Task: estimate the r2SCAN result for ZnSiAsP (No. 9).
Answer: formation energy from the elements -0.34 eV/atom

Q: What does HSE06 give for AgIn₃As₂Se₂ (No. 115)?
A: The calculated bandgap energy is 0.47 eV.

Q: What does r2SCAN give for Pb (Fm-3m)?
A: The magnetic moment is 0.00 μ_B/atom.

Task: estimate the r2SCAN result for a (101̄) slab of KNaMg₃O₄ (No. 2).
Answer: ionisation energy 3.34 eV